Simulation summary

Er-Al compound ErAl2 (P6/mmm) | PET-OMat-S (machine-learned potential) | ΔH_f -0.47 eV atom⁻¹
Na4AgF4Br (Cm) | GGA-PBEsol | maximum phonon frequency at Γ (simulation cell) 348.4 cm⁻¹
ScAg3As2O8 (C2/m), at 4 GPa | GGA-PBEsol | calculated minimum direct energy gap 0.978 eV
Hg2Zn3S2Te3 (R3m) | r²SCAN (remark: doubtful: two programs disagree under PBEsol) | c-axis lattice parameter 52.35 Å
VMoS2Se2 (P-6m2) | rSCAN (remark: doubtful: it includes the strain energy of another functional's geometry) | ΔH_f -0.89 eV atom⁻¹
stannite Cu2ZnSiTe4 (I-42m), -1.2% biaxial strain in the (100) plane | GGA-PBEsol (remark: without LO-TO splitting) | ω_max(Γ) 348 cm⁻¹
Ta3TiC2Sn2 (P3m1) | GGA-PBEsol (remark: doubtful: the average over energy may be far from the value at the Fermi level itself, and can even change the other way) | near-Fermi-level density of states (DOS, window half-width ≈ 0.2 eV) 0.493 states/eV per atom
Cd2Cu2SiGe (P-6m2) | mBEEF | ΔH_f 0.26 eV atom⁻¹